Calculated properties

- Ba3O2 in P4/nmm, tetragonal: r2SCAN+rVV10 formation energy -2.20 eV/atom
- SbTeTm in P4/nmm, tetragonal: r2SCAN+rVV10 formation energy -1.23 eV/atom
- C5S7Sc12 in P2/m, monoclinic: r²SCAN formation energy -1.67 eV/atom
- Ni3CdZn2Al12 in I41/amd: r²SCAN formation energy -0.22 eV/atom
- Ge3Mn16SbTe8 in Cm, monoclinic: r²SCAN formation energy -0.34 eV/atom
- CsAlO2 in C2/c: r²SCAN formation energy -2.64 eV/atom
- La2Mo2O12TlV in P4/nbm, tetragonal: r²SCAN formation energy -2.67 eV/atom
- B6O15Tm4 in C2/c, monoclinic: r²SCAN formation energy -3.23 eV/atom